Task: estimate the r2SCAN result for TiV$_5$Au$_2$ (P$\bar{4}$m2).
Answer: field gradient Vzz (Au) 1.70 ×10²¹ V/m² and field gradient's asymmetry (Au) 0.05

Q: What does r2SCAN give for IrPdPt$_2$ (P4/mmm)?
A: The field gradient Vzz (Pt) is -0.66 ×10²¹ V/m² and the field gradient's asymmetry (Pt) is 0.00.

Q: What does r2SCAN give for Ca$_2$Pt$_3$AuZn$_4$ (P$\bar{4}$m2)?
A: The field gradient Vzz (Au) is 21.1 ×10²¹ V/m² and the field gradient's asymmetry (Au) is 0.00.

Q: What does r2SCAN+rVV10 give for LiAgHgI$_4$ (I$\bar{4}$)?
A: The field gradient Vzz (Ag) is 0.32 ×10²¹ V/m², the field gradient Vzz (Hg) is -0.44 ×10²¹ V/m², the field gradient's asymmetry (Hg) is 0.00 and the quadrupole coupling size (Hg) is 4.07 MHz.

Q: What does r2SCAN give for Pd6Ag5Au (C2/m)?
A: The field gradient Vzz (Au) is -6.45 ×10²¹ V/m², the field gradient's asymmetry (Au) is 0.05, the quadrupole coupling size (Au) is 85.4 MHz and the highest NQR line (Au) is 42.7 MHz.

Q: What does r2SCAN give for CaTiTaIr$_2$ (I$\bar{4}$m2)?
A: The field gradient Vzz (Ir) is -25.9 ×10²¹ V/m², the field gradient's asymmetry (Ir) is 0.22, the quadrupole coupling size (Ir) is 512 MHz and the highest NQR line (Ir) is 258 MHz.

Task: estimate the r2SCAN result for LaNi$_2$PtB (Imma).
Answer: field gradient Vzz (Pt) -49.0 ×10²¹ V/m² and field gradient's asymmetry (Pt) 0.07

Q: What does r2SCAN give for Tm5Ir4Ge10 (P4/mbm)?
A: The field gradient Vzz (Ir) is -9.53 ×10²¹ V/m², the field gradient's asymmetry (Ir) is 0.71, the quadrupole coupling size (Ir) is 188 MHz and the highest NQR line (Ir) is 102 MHz.